An O atom (of a hydroxyl; neighbours Ga at 1.89 Å (which has 4 O), Zn at 2.01 Å (5 O); H at 0.971 Å; 0.97 Å from the defect) at interstitial H (charge +1; as a hydroxyl; nearest metals Zn at 2.2 Å, Ga at 2.4 Å, In at 2.7 Å, Ga at 2.8 Å and In at 2.9 Å) in InGaZnO₄ with an amorphous structure (spectral broadening 1 eV, measured ZnO peak used as the energy calibration standard) was studied in r2SCAN with half a core hole (remark: such values missed their lab check; a learned potential made the glass), where its O K-edge onset energy (σ = 0.25 Mb) equals 533.86 eV, its intensity-weighted mean energy of the O K-edge absorption (528–548 eV) equals 540.16 eV, its oxygen K-edge absorption peak energy (1st of 3 peaks) equals 537.3 eV, its energy position of oxygen K-edge XANES peak 2 of 3 equals 539.9 eV and its O K-edge XANES peak position (peak 3 of 3) equals 543.6 eV. Within PBE0-D3(BJ)//ωB97X-D3(BJ), the gas-phase dissociative ionization e⁻ + TiMeCl3 → TiCl3⁺ + CH3 + 2 e⁻ (remark: not checked against measurements) is found to have a thermochemical onset at 0 K of 11.14 eV. the gas-phase reaction SeCl(OSiMe3) → SeCl + OSiMe3 was studied in PBE0-D3(BJ) (remark: not checked against measurements), where its bond dissociation enthalpy (BDE) at 298 K equals 269.4 kJ mol⁻¹ and its reaction entropy ΔS_r (298 K, 1 bar) equals 162 J/(mol K). The initial uptake of bis(acetylacetonato)dicarbonylruthenium with no inhibitor on a-MoO₃ (4.1 OH/nm², model of Mo native oxide) vs. a-SiO₂ (4.1 OH/nm²) (P_prec = 10 Pa) was studied in transition-state theory on optB88-vdW//r2SCAN+rVV10 (no better than guessing on published processes) (remark: r2SCAN+rVV10 missed its lab check on sticking probabilities; first steps on ideal surfaces, not a film's selectivity; one patch of a glass that a learned potential made; the slab has a lower form; this approach missed its lab check on selectivity; uptake on SiO2 is rough; uptake on oxidised Mo is rough), where its log₁₀ of the uptake-rate ratio of oxidized Mo to SiO₂ at 250 °C equals 6.7 and its log₁₀ of the uptake-rate ratio of oxidized Mo to SiO₂ at 350 °C equals 4.8.